Simulation summary

| compound | case | method | remark | γ_surf (mean of both faces) [J/m^2] | relative energy with the bulk monoclinic (P21/c) phase set to zero [meV per cation] | relative energy (vs. this slab's lowest-energy structure found) [meV per cation] | magnitude of the vacuum-level step across the film [eV] |
|---|---|---|---|---|---|---|---|
| a free-standing (001) film of 6 cation layers cut from antipolar orthorhombic (Pbca) Hf0.5Zr0.5O2 | indexed on a 10.0 × 5.2 × 5.1 Å cell, Hf and Zr in alternate planes, bare | r²SCAN+rVV10 | not checked against measurements; it may have no barrier to the lower form; only metastable | 2.13 | 604.0 | 57 | 0.00 |